DFT results

1. Li5AlO4 (space group Pbca), interstitial O, in the growth that favours it most: r²SCAN with HSE06 band edges defect formation energy at the valence band maximum (q = +1) 1.16 eV, defect formation energy at the valence band maximum (q = 0) 1.98 eV, defect formation energy at the valence band maximum (q = -1) 5.73 eV, defect formation energy at the valence band maximum (q = -2) 9.82 eV
2. AuAsS (space group Pca2_1), Se substituting for S (Se_S), growth conditions giving the lowest defect formation energy: r²SCAN+rVV10 with HSE06 band edges defect formation energy at the valence band maximum (q = 0) -0.01 eV, defect formation energy at the valence band maximum (q = -2) 2.44 eV